DFT results

BiLi₂Mg₂Sb (space group P4mm, no. 99) was studied in TASK, where its electron effective mass equals 0.57 electron masses.

Within N12, Al₃N₂P (space group I4̄m2, no. 119) is found to have a volume of 12.7 Å³ per atom.

Ni₂PdSc₆Zn₃ (space group Cmmm, no. 65) was studied in PET-OMat-S (machine-learned potential), where its bulk modulus equals 84 GPa.

lanthanum indium oxide (space group P6₃/mmc, no. 194) (at 16 GPa) was studied in DFT (PBEsol) (remark: without LO-TO splitting), where its highest zone-center phonon equals 702 cm⁻¹.

Cu₄Mo (space group I4/mmm, no. 139) was studied in DFT (PBEsol), where its formation energy equals 0.09 eV per atom.

Ca₂O₅Sc₂ (space group C2/m, no. 12) was studied in MACE-MPA-0 (machine-learned potential) (remark: without LO-TO splitting), where its highest zone-center phonon equals 553 cm⁻¹.

CuIrPt (space group P4/nmm, no. 129) was studied in DFT (PBEsol), where its formation energy equals -0.04 eV per atom.

Within PET-OMAD-S (machine-learned potential), AlIn₄P₄Sb (space group Imm2, no. 44) (-0.75% uniaxial strain along [010]) (remark: without LO-TO splitting) is found to have a highest zone-center phonon of 392 cm⁻¹.